First-principles data

| crystal | case | method | remark | result |
|---|---|---|---|---|
| clean (0001) surface of ruthenium | reaction Ru(tmm)(CO)3 → Ru(tmm)(CO)3* (between the inhibitors; Ru(tmm)(CO)3 = tricarbonyl(trimethylenemethane)ruthenium) at a full inhibitor layer of butylamine (bound by BuNH2 → C4H10N* + ½ H2; 2.5 per nm²), at a gas pressure of 10 Pa, in a 1.57 nm² simulation cell | transition-state theory on optB88-vdW//r2SCAN+rVV10 | not checked against measurements; from a constrained structure, not a true saddle; the inhibitors move aside, over an unknown barrier; the top may be a constrained point on the way into the layer; with estimated vibrations | log10(r_net / s⁻¹) per site at 150 °C, competing reactions neglected -6.9; log10(r_net / s⁻¹) per site at 250 °C, competing reactions neglected -5.7; log10(r_net / s⁻¹) per site at 350 °C, competing reactions neglected -4.9 |
| clean TiN(100) | reaction GaMe3 → C3H8Ga* + H* (by C-H scission, on the surface's metal atoms; GaMe3 = trimethylgallium), at a gas pressure of 10 Pa, in a 1.16 nm² simulation cell | transition-state theory on r2SCAN+rVV10 | this method missed its lab check on sticking probabilities; assumes that the H is carried off | log10(r_net / s⁻¹) per site at 150 °C, competing reactions neglected -7.5; log10(r_net / s⁻¹) per site at 250 °C, competing reactions neglected -4.1; log10(r_net / s⁻¹) per site at 350 °C, competing reactions neglected -3.6; log10(r_net / s⁻¹) per site at 450 °C, competing reactions neglected -3.4 |
| amorphous Si3N4 with surface densities of 4.3 NH2 and 4.3 NH per nm² | reaction N-H* + Ru(PhEt)(Et-chd) → N-Ru(Et-chd)(PhEt·H)* (Ru(PhEt)(Et-chd) = (1-ethyl-1,4-cyclohexadiene)(ethylbenzene)ruthenium) at a full inhibitor layer of acetylacetone (enol) (bound by Hacac + NH2* → C5H7O2* + NH3; 3.4 per nm²), less one molecule per cell,, at a gas pressure of 10 Pa, in a 1.16 nm² simulation cell | transition-state theory on rev-vdW-DF2//r2SCAN+rVV10 | not checked against measurements; a higher saddle may lie on the way; its edge-sharing tetrahedra may be unusually reactive; one patch of a glass that a learned potential made; the product can fall back, so it assumes a further step that takes 1 s; the slab has a lower form; with estimated vibrations | log10(r_net / s⁻¹) per site at 150 °C, competing reactions neglected -40.4; log10(r_net / s⁻¹) per site at 250 °C, competing reactions neglected -35.7; log10(r_net / s⁻¹) per site at 350 °C, competing reactions neglected -32.5 |
| amorphous SiO2 with 4.1 OH per nm² | reaction O-H* + MoCl5 → O-MoCl4* + HCl at a full inhibitor layer of methanesulfonic acid (bound by MeSO3H + OH* → CH3SO3* + H2O; 3.4 per nm²), less one molecule per cell,, 1.45 nm² cell, gas at 10 Pa | transition-state theory on optB88-vdW//r2SCAN+rVV10 | not checked against measurements; an unconfirmed saddle; one patch of a glass that a learned potential made; the separated products may be too high; the slab has a lower form; with estimated vibrations | log10(r_net / s⁻¹) per site at 250 °C, competing reactions neglected -7.3; log10(r_net / s⁻¹) per site at 400 °C, competing reactions neglected -6.0; log10(r_net / s⁻¹) per site at 550 °C, competing reactions neglected -5.1 |
| amorphous HfO2 with 6.7 OH/nm² | reaction [C6H6N]* + HfI4 → I* + [C6H6N]HfI3 at a full inhibitor layer of aniline (bound by aniline + OH* → C6H6N* + H2O; 4.2 per nm²), at a gas pressure of 10 Pa, in a 1.19 nm² simulation cell | transition-state theory on ωB97M-V//r2SCAN+rVV10 | not checked against measurements; from a constrained structure, not a true saddle; one patch of a glass that a learned potential made; with estimated vibrations | log10(r_net / s⁻¹) per site at 150 °C, competing reactions neglected -5.8; log10(r_net / s⁻¹) per site at 250 °C, competing reactions neglected -5.1; log10(r_net / s⁻¹) per site at 350 °C, competing reactions neglected -4.6 |
| amorphous WO3, OH coverage 4.1 nm⁻² (native WOx model) | reaction Hacac → acac* + H* (by O-H scission; Hacac = acetylacetone (enol)), at a gas pressure of 10 Pa, in a 1.46 nm² simulation cell | transition-state theory on HSE06-D3(BJ)//r2SCAN+rVV10 | r2SCAN+rVV10 missed its lab check on sticking probabilities; from a constrained structure, not a true saddle; one patch of a glass that a learned potential made; the product can fall back, so it assumes a further step that takes 1 s; with estimated vibrations | log10(r_net / s⁻¹) per site at 150 °C, competing reactions neglected -2.0; log10(r_net / s⁻¹) per site at 250 °C, competing reactions neglected -4.4; log10(r_net / s⁻¹) per site at 350 °C, competing reactions neglected -6.0; log10(r_net / s⁻¹) per site at 450 °C, competing reactions neglected -7.2 |
| clean (110) surface of tungsten | reaction HfCp(NMe2)3 → C11H22HfN3* + H* (by C-H scission; HfCp(NMe2)3 = (cyclopentadienyl)tris(dimethylamido)hafnium) at a full inhibitor layer of 2,2,6,6-tetramethyl-3,5-heptanedione (enol) (bound by Hthd → C11H19O2* + ½ H2; 1.3 per nm²), less one molecule per cell,, at a gas pressure of 10 Pa, in a 1.48 nm² simulation cell | transition-state theory on optB88-vdW//r2SCAN+rVV10 | not checked against measurements; with estimated vibrations | log10(r_net / s⁻¹) per site at 150 °C, competing reactions neglected 4.1; log10(r_net / s⁻¹) per site at 250 °C, competing reactions neglected 4.1; log10(r_net / s⁻¹) per site at 350 °C, competing reactions neglected 4.0 |
| bare Cu(111) | reaction Ru(EtCp)2 → C14H17Ru* + H* (by C-H scission; Ru(EtCp)2 = bis(ethylcyclopentadienyl)ruthenium) at a full inhibitor layer of hexanethiol (bound by HexSH → C6H13S* + ½ H2; 6.1 per nm²), less one molecule per cell,, 1.48 nm² cell, gas at 10 Pa | transition-state theory on optB88-vdW//r2SCAN+rVV10 | not checked against measurements; a higher saddle may lie on the way; an unconfirmed saddle; assumes that the H is carried off; the inhibitors move aside, over an unknown barrier; with estimated vibrations | log10(r_net / s⁻¹) per site at 150 °C, competing reactions neglected -26.2; log10(r_net / s⁻¹) per site at 250 °C, competing reactions neglected -21.3; log10(r_net / s⁻¹) per site at 350 °C, competing reactions neglected -17.9 |
| amorphous Si2N2O with 1.7 NH2, 3.4 OH and 3.4 NH per nm² | reaction N-H* + Ru(tmm)(CO)3 → N-Ru(CO)3(tmm·H)* (Ru(tmm)(CO)3 = tricarbonyl(trimethylenemethane)ruthenium), 1.18 nm² cell, gas at 10 Pa | transition-state theory on ωB97M-V//r2SCAN+rVV10 | r2SCAN+rVV10 missed its lab check on sticking probabilities; a lower path may exist; its edge-sharing tetrahedra may be unusually reactive; one patch of a glass that a learned potential made; the product can fall back, so it assumes a further step that takes 1 s; the slab has a lower form; with estimated vibrations | log10(r_net / s⁻¹) per site at 150 °C, competing reactions neglected -16.5; log10(r_net / s⁻¹) per site at 250 °C, competing reactions neglected -16.0; log10(r_net / s⁻¹) per site at 350 °C, competing reactions neglected -15.7; log10(r_net / s⁻¹) per site at 450 °C, competing reactions neglected -15.4 |
| amorphous TiO2 with 4.1 OH per nm² | reaction [C2H5O]* + MoO2Cl2 → Cl* + [C2H5O]MoO2Cl at a full inhibitor layer of ethanol (bound by EtOH + OH* → C2H5O* + H2O; 4.1 per nm²), 1.46 nm² cell, gas at 10 Pa | transition-state theory on rev-vdW-DF2//r2SCAN+rVV10 | not checked against measurements; in the adsorbed product the ligand only bridges to the surface; no saddle was found; one patch of a glass that a learned potential made; the products lie above the transition state; with estimated vibrations | log10(r_net / s⁻¹) per site at 250 °C, competing reactions neglected 4.2; log10(r_net / s⁻¹) per site at 400 °C, competing reactions neglected 4.1; log10(r_net / s⁻¹) per site at 550 °C, competing reactions neglected 3.8 |
| amorphous MoO3 surface bearing 4.1 OH groups per square nanometer, a model of the native oxide on Mo metal | reaction Hf(NMe2)4 → Hf(NMe2)3* + NMe2* (Hf(NMe2)4 = tetrakis(dimethylamido)hafnium) at a full inhibitor layer of acetic acid (bound by AcOH + OH* → C2H3O2* + H2O; 4.1 per nm²), less one molecule per cell,, at a gas pressure of 10 Pa, in a 1.46 nm² simulation cell | transition-state theory on r2SCAN+rVV10 | not checked against measurements; a structure isn't fully relaxed; from a constrained structure, not a true saddle; its electronic state is in doubt; one patch of a glass that a learned potential made; other bonds change too; the product can fall back, so it assumes a further step that takes 1 s; the reference layer relaxed to a lower form; with estimated vibrations | log10(r_net / s⁻¹) per site at 150 °C, competing reactions neglected 0.7; log10(r_net / s⁻¹) per site at 250 °C, competing reactions neglected 0.5; log10(r_net / s⁻¹) per site at 350 °C, competing reactions neglected -1.8 |
| hydroxylated monoclinic ZrO2(-111), with 4.5 bridging OH per nm² | reaction [C4H9S]* + MoCl5 → Cl* + [C4H9S]MoCl4 at a full inhibitor layer of butanethiol (bound by BuSH + OH* → C4H9S* + H2O; 3.0 per nm²), 1.33 nm² cell, gas at 10 Pa | transition-state theory on rev-vdW-DF2//r2SCAN+rVV10 | not checked against measurements; in the adsorbed product the ligand only bridges to the surface; no saddle was found; the products lie above the transition state; with estimated vibrations | log10(r_net / s⁻¹) per site at 250 °C, competing reactions neglected 3.6; log10(r_net / s⁻¹) per site at 400 °C, competing reactions neglected 4.1; log10(r_net / s⁻¹) per site at 550 °C, competing reactions neglected 4.0 |
| clean (110) surface of molybdenum | reaction Mo(PhEt)2 → C16H19Mo* + H* (by C-H scission; Mo(PhEt)2 = bis(ethylbenzene)molybdenum) at a full inhibitor layer of ethanol (bound by EtOH → C2H5O* + ½ H2; 5.9 per nm²), at a gas pressure of 10 Pa, in a 1.54 nm² simulation cell | transition-state theory on r2SCAN+rVV10 | not checked against measurements; an unconfirmed saddle; assumes that the H is carried off; with estimated vibrations | log10(r_net / s⁻¹) per site at 150 °C, competing reactions neglected -6.4; log10(r_net / s⁻¹) per site at 250 °C, competing reactions neglected -5.6; log10(r_net / s⁻¹) per site at 350 °C, competing reactions neglected -5.0 |
| amorphous Al2O3 with 7.2 OH/nm² | reaction O-H* + MoO2Cl2 → O-MoO2Cl* + HCl at a full inhibitor layer of butyl(dimethylamino)dimethylsilane (bound by SiMe2(nBu)(NMe2) + H* → SiC6H15* + C2H7N; 2.7 per nm²), less one molecule per cell,, at a gas pressure of 10 Pa, in a 1.11 nm² simulation cell | transition-state theory on HSE06-D3(BJ)//r2SCAN+rVV10 | not checked against measurements; one patch of a glass that a learned potential made; the reference layer relaxed to a lower form; the slab has a lower form; with estimated vibrations | log10(r_net / s⁻¹) per site at 250 °C, competing reactions neglected 1.7; log10(r_net / s⁻¹) per site at 400 °C, competing reactions neglected 1.1; log10(r_net / s⁻¹) per site at 550 °C, competing reactions neglected 0.7 |
| dimerized Si(100)-(2×1) surface saturated with one Cl atom per dimer atom | reaction BCl3 → BCl2* + Cl* (opening one of the surface's Si-Si bonds), at a gas pressure of 10 Pa, in a 1.18 nm² simulation cell | transition-state theory on r2SCAN+rVV10 | this method missed its lab check on sticking probabilities; the product can fall back, so it assumes a further step that takes 1 s | log10(r_net / s⁻¹) per site at 150 °C, competing reactions neglected -33.7; log10(r_net / s⁻¹) per site at 250 °C, competing reactions neglected -29.4; log10(r_net / s⁻¹) per site at 350 °C, competing reactions neglected -26.6; log10(r_net / s⁻¹) per site at 450 °C, competing reactions neglected -24.6 |
| bare WC(0001), ending in W | reaction MoCl5 → MoCl4* + Cl*, at a gas pressure of 10 Pa, in a 0.88 nm² simulation cell | transition-state theory on optB88-vdW//r2SCAN+rVV10 | r2SCAN+rVV10 missed its lab check on sticking probabilities; a lower, reacted state exists; an upper limit; no saddle was found; the adsorbed molecule has a nearly broken bond | log10(r_net / s⁻¹) per site at 150 °C, competing reactions neglected 4.2; log10(r_net / s⁻¹) per site at 250 °C, competing reactions neglected 4.1; log10(r_net / s⁻¹) per site at 350 °C, competing reactions neglected 4.1; log10(r_net / s⁻¹) per site at 450 °C, competing reactions neglected 4.1 |